| formula | case | method | remark | result |
|---|---|---|---|---|
| O vacancy near the interface of SiO₂ on relaxed Si₀.₂₅Ge₀.₇₅(001) | 2.9 Å deep in the a-SiO₂ layer measured from interface 2, bonded to 2 Si | TASK | one site in one model; one charge is only metastable; the same calculation in HSE06 missed its lab check | transition level above valence band of Si0.25Ge0.75 (+2/+1) -0.67 eV; transition level above valence band of Si0.25Ge0.75 (+2/0) -1.99 eV; transition level above valence band of Si0.25Ge0.75 (+1/0) -3.30 eV |
| (101̄0)-oriented β-Si₃N₄ with 4.5 NH₂ and 4.5 NH surface species per nm² | band of the Si-C stretch of CH3 bonded to Si (mixed with the rock of CH3 bonded to Si; 3 modes per cell) at the reacting site after the step N-H* + SiMe3(NMe2) → N-SiMe3* + HNMe2, cell area 1.3 nm² | rev-vdW-DF2 | such values missed their lab check in r2SCAN+rVV10; the product may have lower forms | harmonic wavenumber (intensity-weighted mean) 666 cm-1 |